DFT results

amorphous SiO2 surface with an OH density of 4.1 nm⁻², reaction O-H* + HfCp(NMe2)3 → O-Hf(C5H5)(NMe2)2* + HNMe2 (HfCp(NMe2)3 = (cyclopentadienyl)tris(dimethylamido)hafnium) at a full inhibitor layer of CF3COOH (bound by CF3COOH + OH* → C2O2F3* + H2O; 3.4 per nm²), less one molecule per cell,, supercell area 1.45 nm², p_gas = 10 Pa by transition-state theory on r2SCAN+rVV10 (remark: not checked against measurements; one patch of a glass that a learned potential made; the slab has a lower form; with estimated vibrations) → log10 of net reaction events per site per second at 150 °C, disregarding competing reactions 4.1, log10 of net reaction events per site per second at 250 °C, disregarding competing reactions 3.8, log10 of net reaction events per site per second at 350 °C, disregarding competing reactions 2.8
a-Al2O3 with 7.2 F/nm², reaction Ru(EtCp)2 → Ru(EtCp)* + EtCp* (Ru(EtCp)2 = bis(ethylcyclopentadienyl)ruthenium), supercell area 1.11 nm², p_gas = 10 Pa by transition-state theory on rev-vdW-DF2//r2SCAN+rVV10 (remark: this method missed its lab check on sticking probabilities; an unconfirmed saddle; crowded by its periodic images; one patch of a glass that a learned potential made; the product can fall back, so it assumes a further step that takes 1 s; the saddle may be that of another motion; the slab has a lower form; with estimated vibrations) → log10 of net reaction events per site per second at 150 °C, disregarding competing reactions -39.4, log10 of net reaction events per site per second at 250 °C, disregarding competing reactions -34.6, log10 of net reaction events per site per second at 350 °C, disregarding competing reactions -31.2, log10 of net reaction events per site per second at 450 °C, disregarding competing reactions -28.8